Simulation summary

## Ag₂CdPbS₂Se₂ (space group Fmm2, No. 42)
SevenNet-l3i5 (machine-learned potential) results
shear modulus (Hill average): 11.17 GPa
Young's modulus (Hill average): 30.94 GPa
Poisson's ratio (Hill average): 0.385
longitudinal speed of sound in a polycrystal: 3.248 km/s
transverse speed of sound in a polycrystal: 1.407 km/s
elastic Debye temperature: 156.1 K

## dibarium silicate (space group Fddd, No. 70)
optB88-vdW results
formation energy: -3.22 eV per atom
observed: Ba2SiO4 (Pnma): formation enthalpy -2287.8 kJ/mol, or -3.3874 eV/atom (298 K)